## polar orthorhombic (Pca21) ZrO2 with Ca on 3.12% of the cation sites and compensating vacancies on 1.56% of the O sites, (001) film at -3% biaxial strain, one quasi-random Zr31CaO63 cell, single domain, axis 1 the long one and 3 along the polarization as counted from fluorite
LDA results
remark: not checked against measurements
elastic stiffness coefficient c11 (Voigt notation): 445 GPa
elastic stiffness coefficient c22 (Voigt notation): 373 GPa
elastic stiffness coefficient c33 (Voigt notation): 424 GPa
elastic stiffness coefficient c23 (Voigt notation): 161 GPa
elastic stiffness coefficient c13 (Voigt notation): 163 GPa
elastic stiffness coefficient c12 (Voigt notation): 235 GPa

## β-Si3N4 (P63/m), interstitial Si, charge +3, spin 1/2, about Cs symmetry, nucleus: Si with 3 N at 1.74 to 1.93 Å and 1 Si at 2.46 Å, part of the defect and with the most spin
HSE06 results
remark: the isotropic part lacks core polarization
A$_{iso}$(²⁹Si): -1377 MHz
b(²⁹Si) (A∥ = a + 2b): -49.3 MHz

## a-InGaZnO$_{4}$ model prepared by cooling at 3 K/ps, In atom (bonded to 6 O; 3.96 Å from the defect) at an O vacancy (charge +2; the missing O was bonded to 2 Ga and 2 Zn; nearest metals Ga at 2.1 Å, Zn at 2.2 Å, Zn at 2.3 Å, Ga at 2.3 Å and In at 3.4 Å)
HSE06 on r2SCAN geometries results
remark: such values missed their lab check, which had only other elements; a learned potential made the glass; the sign means little, as η is near 1
C_Q (e²qQ/h) of ¹¹⁵In: 172 MHz

## Si$_{0.5}$Ge$_{0.5}$(100)-(2×1):H surface (one H per dimer atom), reaction Si-H* + GaMe3 → Si-GaMe2* + CH4 (ligand exchange on a hydrogen-ended surface), surface cell area 1.22 nm²
ωB97M-V//r2SCAN+rVV10 results
remark: not checked against measurements; one random arrangement of the alloy
surface reaction barrier from the adsorbed reactant, E$_{act}$: 1.40 eV
transition-state energy relative to the separated reactants: 0.87 eV
barrier for the back reaction of the adsorbed products: 1.96 eV
overall kinetic barrier for reaction and desorption (largest cumulative climb between any state and a later one): 1.40 eV

## amorphous In-Ga-Zn-O (In:Ga:Zn = 2:1:3), O atom (bonded to 1 In, 1 Ga and 2 Zn; to 1 In, 1 Ga and 1 Zn without the defect; 3.40 Å from the defect) at an O vacancy (charge 0; the missing O was bonded to 2 In, 1 Ga and 1 Zn; nearest metals Ga at 1.7 Å, In at 2.1 Å, In at 2.4 Å, Zn at 2.7 Å and Zn at 2.9 Å)
r²SCAN results
remark: not checked against measurements; a learned potential made the glass; it may ionize in a larger cell; with the core hole its sign may differ
O 1s BE shift (initial state only) vs. mean O BE of the defect-free film: -0.18 eV
O 1s binding energy shift in the initial-state approximation, relative to the same atom without the defect: -0.08 eV

## V_O defect in amorphous In-Ga-Zn oxide, In/Ga/Zn = 3/1/1, number of atoms: 168, sample index: 7
HISS results
remark: a learned potential made the glass; not checked against measurements
E$_{CBM}$ − ε(+2/0), each charge state in its own ground-state site: -0.14 eV

## gaseous PH2(tBu), name: (tert-butyl)phosphine
PBE0-D3(BJ)//ωB97X-D3(BJ) results
remark: not checked against measurements
adiabatic ionization potential: 8.39 eV

## diamond cubic Si, aluminum–chromium complex (Al$_{Si}$–Cr$_{i}$), charge 0, spin 5/2, about C3v symmetry, nucleus: Si with 4 Si at 2.36 Å, 4.53 Å from the atom with the most spin, mean of 3 alike
PBEsol on HSE06 geometries results
atomic spin population (Voronoi partitioning): 0.011 electrons

## AlCpCl adsorbed on Al-terminated RuAl(100)
rev-vdW-DF2 results
net QTAIM charge on the adsorbate: 0.17 e
ΔΦ$_{ads}$ at an area of 1.07 nm² per adsorbate: 0.01 eV
highest unscaled harmonic adsorbate frequency ω$_{max}$: 3139 cm⁻¹

## alpha-quartz SiO$_{2}$, carbon–hydrogen complex (C$_{Si}$–H$_{i}$), charge 0, spin 1/2, about C1 symmetry, nucleus: O with 1 C at 1.38 Å and 1 Si at 1.65 Å, 1.38 Å from the atom with the most spin
HSE06 results
remark: this charge is never the stable one
¹⁷O principal hyperfine coupling constant (smallest in magnitude): 4.35 MHz
intermediate-magnitude principal value of the ¹⁷O hyperfine tensor: 4.98 MHz
largest-magnitude principal value of the ¹⁷O hyperfine tensor: -43.5 MHz
core-polarisation term of the isotropic ¹⁷O HFCC: 11.5 MHz

## CH$_{3}$C* dissociation into CH$_{3}$* and C* on the Si-terminated NiSi$_{2}$(111) surface
rev-vdW-DF2 results
remark: a stray imaginary mode, so a lower structure may lie near
breaking C–C bond length in the transition state: 2.08 Å
imaginary frequency of the transition state (magnitude, rigid slab): 512 cm⁻¹
Bader charge on the adsorbate in the transition state (net): -1.56 e
zero-point energy contribution to the forward activation barrier: -0.11 eV

## SiF$_{2}$I adsorbed at the (011) face of PtSi with Si termination (axis convention b < a < c)
rev-vdW-DF2 results
remark: this method missed its lab check
energy of formation from HF(g), SiH$_{4}$(g), HI(g) and H$_{2}$(g): -4.16 eV

## interstitial H near the interface of amorphous Al2O3 on amorphous SiO2, 5.1 Å into the amorphous SiO2 from interface 1, bonded to 1 O at charge +1, bonded to 1 Si at charge -1
TASK results
remark: one site in one model; shallow levels aren't counted; its depth differs with its charge
thermodynamically stable charge state with E$_{F}$ at the valence band maximum of amorphous Al$_{2}$O$_{3}$: 1 e
stable defect charge for the Fermi level at the bottom of the conduction band of amorphous Al$_{2}$O$_{3}$: -1 e

## Sb-doped polar orthorhombic Hf$_{0.5}$Zr$_{0.5}$O$_{2}$ (Pca2₁) with Sb on 6.25% of cation sites and charge-compensating vacancies on 1.56% of O sites, stress-free, one Hf$_{15}$Zr$_{15}$Sb$_{2}$O$_{63}$ SQS, monodomain, 1 = long axis, 3 = polarization direction with fluorite as the nonpolar reference
LDA results
remark: not checked against measurements
elastic stiffness coefficient c44 (Voigt notation): 87 GPa
elastic stiffness coefficient c55 (Voigt notation): 90 GPa
elastic stiffness coefficient c66 (Voigt notation): 122 GPa

## wet-etch reaction in which aqueous F⁻ breaks the Si-H bond of a Si(GeH$_{3}$)(SiH$_{3}$)$_{2}$-H cluster modeling SiGe, explicit solvation by 3 further H2O, 1 mol dm⁻³ etchant, by an associative mechanism
PBE0-D3(BJ)/SMD//B3LYP-D4 results
remark: this method missed its lab check; the change with temperature is unreliable
log10 of the per-bond transition state theory rate in s⁻¹ at 80 °C in 1 M etchant: -7.2

## amorphous In$_{2}$O$_{3}$ (a-In$_{2}$O$_{3}$), In atom (bonded to 7 O; 3.45 Å from the defect) at an O vacancy holding two H (charge +2; as one H on metal and a hydroxyl; the missing O was bonded to 4 In; nearest metals In at 2.1 Å, In at 2.5 Å, In at 2.8 Å, In at 2.9 Å and In at 3.5 Å)
LAK on r2SCAN geometries results
remark: such values missed their lab check, which had only other elements; a learned potential made the glass
C_Q (e²qQ/h) of ¹¹⁵In: 102 MHz

## Al(N(CH$_{3}$)$_{2}$)3F* decomposition to Al(N(CH$_{3}$)$_{2}$)3* + F* on the Al termination of Al$_{3}$Ti(110)
rev-vdW-DF2 results
remark: this method puts whole depositions too far uphill
reaction energy for separately adsorbed reactants and products: 0.02 eV

## gaseous RuO2⁺, doublet, cation of: ruthenium dioxide
ωB97X-D3(BJ) results
ω_1 (harmonic, 3 modes in ascending order): 303 cm⁻¹
ω_2 (harmonic, 3 modes in ascending order): 990 cm⁻¹
ω_3 (harmonic, 3 modes in ascending order): 1120 cm⁻¹

## gas-phase reaction [Ga(SMe)3]2 → 2 Ga(SMe)3
a collision-limit estimate on r2SCAN-D4//PBE0-D3(BJ) results
remark: not checked against measurements
log10 k$_{∞}$ (s⁻¹), upper bound, 200 °C: 7.1
log10 k$_{∞}$ (s⁻¹), upper bound, 300 °C: 9.2
log10 k$_{∞}$ (s⁻¹), upper bound, 400 °C: 10.6

## dissociative electron ionisation of an isolated V(O)H$_{3}$ molecule giving neutral V(O)H$_{2}$, H⁺ and 2 outgoing electrons
PBE0-D3(BJ)//ωB97X-D3(BJ) results
remark: not checked against measurements
thermochemical threshold E$_{th}$(0 K): 15.59 eV

## fluorine interstitial (F_i) in a-In-Ga-Zn-O with In:Ga:Zn = 2:3:1, fluoride site at q = -1, F–In bond lengths 2.08, 2.14 and 2.63 Å, E$_{F}$ at the CBM, referenced to ½F$_{2}$
HISS results
remark: a learned potential made the glass; not checked against measurements; one site in one model
defect formation energy, q = -1: -3.68 eV

## gas-phase reaction GeH3(OEt) → GeH2 + EtOH
ωB97M-V//PBE0-D3(BJ) results
remark: not checked against measurements
enthalpy change of the reaction at 298 K: 164.0 kJ mol⁻¹
reaction Gibbs free energy at 298 K and 1 bar: 118 kJ mol⁻¹
reaction Gibbs free energy at 500 K and 1 bar: 85 kJ mol⁻¹
reaction Gibbs free energy at 700 K and 1 bar: 53 kJ mol⁻¹

## corundum (Al$_{2}$O$_{3}$), phosphorus substitutional on aluminum (P$_{Al}$), overall spin moment 1 μB when the defect charge is +1, 0 μB when it is 0
HISS + one-dimensional multiphonon theory with HSE06 coupling results
remark: one charge is never the lowest (negative U); other routes probably dominate; such values missed their lab check badly, and real capture can be far faster
σ$_{n}$(T = 300 K) for direct multiphonon capture of an electron at a defect of charge +1: 9.7e-19 cm²

## gas-phase dissociative ionization e⁻ + MgHEt → MgEt⁺ + H + 2 e⁻
CCSD(T)//ωB97X-D3(BJ) results
remark: not checked against measurements
thermochemical threshold E$_{th}$(0 K): 9.34 eV